Computed values

underdense amorphous InGaZnO₄ of density 4.75 g/cm³, In atom (neighbours O at 2.06, 2.11, 2.13, 2.13 and 2.15 Å; nearest metal Ga at 3.10 Å; 2.54 Å from the defect) at an O vacancy (charge +1; the missing O was bonded to 3 In and 1 Ga; nearest metals In at 2.0 Å, In at 2.3 Å, In at 2.5 Å, Ga at 2.7 Å and Zn at 3.5 Å) | HSE06 on r2SCAN geometries (remark: a learned potential made the glass; this form is never the stable one in HSE06) | l = 0 component of the spin population in the atom's PAW augmentation sphere 0.002 electrons | p-orbital spin population in the atom's PAW sphere 0.001 electrons | l = 2 spin population in the atom's PAW augmentation sphere 0.001 electrons